Computed values

According to ωB97X-D3(BJ), gaseous AlPhCl⁺ (singlet, cation of: chloro(phenyl)aluminium) has a zero-point energy of 2.544 eV.

According to ωB97X-D3(BJ), gaseous ZrF4(OH2)⁻ (doublet, in loosely held pieces, anion of: aquatetrafluorozirconium) has a zero-point energy of 0.860 eV, a min. harmonic vib. freq. of 29 cm^-1 and a maximum harmonic wavenumber ν̃_max of 3810 cm^-1.

At the ωB97X-D3(BJ) level, gaseous SiH2F2 (name: difluorosilane) shows a zero-point energy of 0.629 eV, a min. harmonic vib. freq. of 318 cm^-1 and a maximum harmonic wavenumber ν̃_max of 2319 cm^-1.

According to ωB97X-D3(BJ), gaseous SnF4(NH3)⁻ (doublet, anion of: amminetetrafluorotin) has a zero-point energy of 1.195 eV.

According to ωB97X-D3(BJ), gaseous SnMeBr2 (name: dibromo(methyl)tin) has a zero-point energy of 1.022 eV, a min. harmonic vib. freq. of 71 cm^-1 and a maximum harmonic wavenumber ν̃_max of 3202 cm^-1.

At the ωB97X-D3(BJ) level, gaseous La(SH)⁺ (doublet, cation of: (sulfanyl)lanthanum) shows a zero-point energy of 0.212 eV.

According to ωB97X-D3(BJ), gaseous [(CuBr)2]⁺ (doublet, cation of: copper monobromide dimer) has a zero-point energy of 0.068 eV.

According to ωB97X-D3(BJ), gaseous Ge(OH)⁺ (singlet, cation of: hydroxogermanium) has a zero-point energy of 0.319 eV.